Simulation summary

Within LDA, the tetragonal Al5Cu3NiCo(110) surface in P4mm (6.2 Å slab) is found to have a max. atomic spin moment m_s of 0.000 Bohr magnetons.
A neutral H interstitial defect (H_i) in tetragonal Mo2WNb in P4/mmm (32-atom supercell) was studied in PBEsol, where its density of electronic states g(E) within roughly 0.4 eV on either side of the Fermi level equals 0.479 states/eV per atom.